Simulation summary

r2SCAN run on PdSb contact on CdSe (0001) finished: specific interface energy γi = 0.64 J/m²
r2SCAN run on NbGa3 contact on ZnSe (110) finished: specific interface energy γi = 1.20 J/m²
r2SCAN run on PdSn contact on InP (001) finished: specific interface energy γi = 0.76 J/m²
r2SCAN run on ErBi contact on InAs (001) finished: specific interface energy γi = -0.87 J/m²
r2SCAN run on Pd3B contact on GaN (10-10) finished: specific interface energy γi = 1.53 J/m²